Compound; Space group; experimental value; Functional; Heat of formation [eV per atom]
TaAu2; I4/mmm; -; revTPSS; -0.1
CsPb26Se26F; Fm-3m; -; r2SCAN; -0.7
NbOsBe2; Fm-3m; -; r2SCAN; -0.1
Bi2SeS3; Cmc21; -; vdW-DF-cx; -0.3
Ta3Cd; P4/nmm; -; r2SCAN; 0.1
Heusler Co2VAl; -; -; r2SCAN; -0.4
Fe3Ga2; P4/mmm; -; r2SCAN; -0.1
(H3O)2(N2O4)(NO3)2; P-1; -; r²SCAN+rVV10; -0.6
ZnSeO3; Pbca; ZnSeO3 (phase not stated): formation enthalpy -155.9 kcal/mol (298 K); r2SCAN; -1.2
Al7Ta16NbO48; Cmmm; -; r2SCAN; -3.0
Co2TcO4(OH)3; R-3; -; r²SCAN+U+rVV10; -1.3
Rb2AcF5; Cmcm; -; PBE0; -3.5
Cu2Mg9Zn14Te24; Pm; -; r2SCAN; -0.7
Al31Sn16SbTe16; P2; -; HSEsol; -0.1
Cd6(SH)S5Cl; P21/m; -; HSE06+D3; -0.7
B2 MnNi; -; -; r2SCAN; -0.3
ZrAl2Si; I4/mmm; -; r2SCAN; -0.5
CsRbPtGe2; P-1; -; r²SCAN+rVV10; -0.3
Hf2ZnGe3Se; P4/nmm; -; r2SCAN; -0.6
In2TiO2; C2/m; -; r2SCAN; -1.9
Cu3Pt3Ru4Ir2O24; Cmmm; -; r2SCAN; -0.9
VO2F; Cc; -; r²SCAN+rVV10; -2.6
2H-VSe2; -; -; r²SCAN+rVV10; -0.9
Cs2Hg3C22; P2/m; -; r2SCAN; 0.0
BiRh4Te7; R3; -; r2SCAN; -0.4
Cu5Nb4O12; C2/m; -; r2SCAN; -2.0
KBa7Sc4Nb4O24; P-43m; -; PBEsol; -3.1
Rb31BaAcTi7O32; P1; -; r²SCANh; -2.2
Ta4FeSi3; I4/mcm; -; r2SCAN; -0.5
Na4Ag2MnCl8; P4/nmm; -; r²SCAN+rVV10; -1.7
NaYP2S6; C2; -; r²SCAN+rVV10; -1.1
Cs2Cu2TiSnO6; P2/c; -; r²SCAN+rVV10; -1.9